compound, space group, case, functional, remark, total magnetization of the cell [μ_B], largest single-site spin moment (m_max) [μ_B]
Al₅PSbAs₃, "P1, triclinic", "neutral As vacancy (V_As) (site 1 of 3), 30-atom cell", hybrid DFT (HSE06), doubtful, 0.000, 0.000
HfZrTi2O8, Pm, "N substituting for O (site 7 of 8), 1 in 16", DFT (r2SCAN), -, 1, 0.571
AlBN₂, "Pm, monoclinic", "neutral N interstitial (Nᵢ), 32-atom cell", DFT-PBEsol, -, 1, 0.323
Li₄Nb₃Mn₃Te₂O₁₆, "Cm, monoclinic", "neutral O vacancy (V_O) (site 2 of 12), 28-atom cell", r²SCAN+rVV10, "not the ground state; doubtful: the moment doesn't fit the electron count, so bands are partly filled on this k-mesh", 14.5, 4.103
cubic calcium fluoride, -, "neutral O interstitial defect (Oᵢ), 48-atom cell", DFT-PBE, -, 2, 1.645
InGa₂AlO₆, "Cm, monoclinic", "neutral Ga vacancy (V_Ga) (6-fold site), 30-atom cell", PW91, -, 3, 0.627
Sr2HfTiO6, I4/m, "Nb substituting for Ti, 1 in 4", DFT-PBEsol, doubtful, 0.254, 0.037
ScVS₂Se₂, "P3m1, trigonal", "S-site Br (Br_S) (next to 3 V), 1 in 8", hybrid DFT (HSE06), -, 4.501, 1.296
Sb₃AsSe₃, "R3m, rhombohedral", "As-site S (S_As), 1 in 4", DFT (LDA), doubtful, 0.145, 0.019
CaFCl, "P4/nmm, tetragonal", "neutral Cl interstitial (Clᵢ), under +0.75% of biaxial strain in the (001) plane, 24-atom cell", DFT (r2SCAN), "doubtful: the moment doesn't fit the electron count, so bands are partly filled on this k-mesh", 0.500, 0.172
Li₂TaNbO₆, "R3, rhombohedral", "neutral Li vacancy (V_Li) (site 1 of 2), 40-atom cell", DFT-PBE, -, 0.999, 0.113
WMoSSe₃, "P3m1, trigonal", "neutral W vacancy (V_W), under -2% of biaxial strain in the (0001) plane, 24-atom cell", PBE+D3(BJ), "doubtful: the moment doesn't fit the electron count, so bands are partly filled on this k-mesh", 1.126, 0.167